Compound	Case	Theory	Remark	Result
hydroxylated α-Al2O3(0001) with 15.3 bridge-bonded OH per nm², after HCl adsorption of 1.5 per nm²	1.37 nm² cell	r²SCAN+rVV10	-	mean Bader charge (added Cl held by hydrogen bonds alone) -0.72 e
α-cristobalite SiO2(101) slab with 2.5 HF nm⁻² adsorbed on its F-covered face (initially 4.9 F nm⁻²)	1.63 nm² cell	r²SCAN+rVV10	a rebuilt layer, which a real surface needn't reach	mean Bader charge of added F bonded to 1 Si -0.86 e; mean F-Si bond length for added fluorine bonded to 1 Si 1.567 Å
(-111) surface of monoclinic HfO2, bare at first, then loaded with 10.7 HF per nm²	1.31 nm² cell	r²SCAN+rVV10	a rebuilt layer, which a real surface needn't reach	mean Bader charge of added H bonded to 1 O 0.65 e; mean H-O bond length for added hydrogen bonded to 1 O 0.985 Å
H-terminated Si(111) (one H per top Si atom) with 2.6 HCl per nm² adsorbed	1.15 nm² cell	r²SCAN+rVV10	a rebuilt layer, which a real surface needn't reach	mean Bader charge of added H bonded to 1 Si -0.67 e; mean H-Si bond length for added hydrogen bonded to 1 Si 1.490 Å
initially bare Al(110), after adsorbing 8.9 I per nm²	0.90 nm² cell	r²SCAN+rVV10	a rebuilt layer, which a real surface needn't reach	mean Bader charge of added I bonded to 1 Al -0.70 e; mean I-Al bond length for added iodine bonded to 1 Al 2.509 Å
F/O/Mo(110) (21.5 F nm⁻² adsorbed after ½ ML O in threefold hollows with 2×1 order)	1.12 nm² cell	r²SCAN+rVV10	a rebuilt layer, which a real surface needn't reach	mean Bader charge of added F bonded to 2 Mo -0.64 e; mean F-Mo bond length for added fluorine bonded to 2 Mo 2.038 Å
HCl-dosed hydroxylated m-ZrO2(-111), 4.5 bridging OH/nm² before dosing and 4.5 HCl/nm² adsorbed	1.33 nm² cell	r²SCAN+rVV10	a rebuilt layer, which a real surface needn't reach	mean Bader charge of added H bonded to 1 O 0.63 e; mean H-O bond length for added hydrogen bonded to 1 O 0.978 Å
initially bare wurtzite ZnO(10-10), after adsorbing 6.0 HBr per nm²	1.34 nm² cell	r²SCAN+rVV10	a rebuilt layer, which a real surface needn't reach	mean Bader charge of added H bonded to 1 O 0.60 e; mean H-O bond length for added hydrogen bonded to 1 O 0.982 Å
GaN(0001) with 75% of the surface Ga atoms terminated by OH and 25% by H2O, after adsorption of 5.7 HF/nm²	1.05 nm² cell	r²SCAN+rVV10	a rebuilt layer, which a real surface needn't reach; the polar slab has an unscreened field; the starting surface has a lower form	mean Bader charge of added F bonded to 1 Ga -0.78 e; mean F-Ga bond length for added fluorine bonded to 1 Ga 1.847 Å
initially bare β-Si3N4(10-10), after adsorbing 0.8 HCl per nm²	1.32 nm² cell	r²SCAN+rVV10	a rebuilt layer, which a real surface needn't reach	mean Bader charge of added H bonded to 1 N 0.45 e; mean H-N bond length for added hydrogen bonded to 1 N 1.017 Å
rearranged surface-fluorinated rutile TiO2(110) slab (terminal F_t and bridging F_br) with HF adsorbed at an areal density of 1.7 nm⁻²	1.15 nm² cell	r²SCAN+rVV10	a rebuilt layer, which a real surface needn't reach; sensitive to the slab's thickness	mean Bader charge of added F bonded to 1 Ti -0.56 e; mean F-Ti bond length for added fluorine bonded to 1 Ti 1.736 Å
Br-adsorbed Au(100) (θ = 0.7 Br/nm², initially adsorbate-free surface)	1.34 nm² cell	r²SCAN+rVV10	-	mean Bader charge of added Br bonded to 2 Au -0.32 e; mean Br-Au bond length for added bromine bonded to 2 Au 2.599 Å
initially bare c-TaN(100), with 2.6 N per nm² each exchanged for 3 F	0.77 nm² cell	r²SCAN+rVV10	r2SCAN+rVV10's magnetism here may be an artefact; the starting surface has a lower form	mean Bader charge of added F bonded to 2 Ta -0.73 e; mean F-Ta bond length for added fluorine bonded to 2 Ta 2.143 Å
hydroxylated bixbyite Y2O3(111), with 3.1 bridging OH per nm², after adsorbing 4.1 HF per nm²	1.94 nm² cell	r²SCAN+rVV10	-	average Bader partial charge on added F with 4-fold Y coordination and at least one bonded Y more than 0.6 Å above it -0.84 e; mean F–Y bond distance for added F coordinated to 4 Y and lying more than 0.6 Å below at least one of them 2.355 Å
initially unpassivated RuAl(110) with fluorine adsorbed to an areal density of 4.0 atoms/nm²	1.00 nm² cell	r²SCAN+rVV10	a rebuilt layer, which a real surface needn't reach; r2SCAN+rVV10's magnetism here may be an artefact	average Bader partial charge on added F with 2-fold Al coordination and at least one bonded Al more than 0.6 Å above it -0.95 e; mean F–Al bond distance for added F coordinated to 2 Al and lying more than 0.6 Å below at least one of them 1.832 Å
hydroxylated bixbyite In2O3(111), with 3.4 bridging OH per nm², after adsorbing 4.5 HF per nm²	1.78 nm² cell	r²SCAN+rVV10	a rebuilt layer, which a real surface needn't reach	mean Bader charge of added F bonded to 1 In -0.78 e; mean F-In bond length for added fluorine bonded to 1 In 2.079 Å